First-principles data

r2SCAN+rVV10 gives monoclinic BiAt (space group C2/m) an avg. Bader charge (Bi) of 0.35 e and an avg. Bader charge (At) of -0.35 e.
r2SCAN+rVV10 gives monoclinic WTeSe (space group C2/m) an avg. Bader charge (W) of 0.92 e, an avg. Bader charge (Te) of -0.33 e and an avg. Bader charge (Se) of -0.59 e.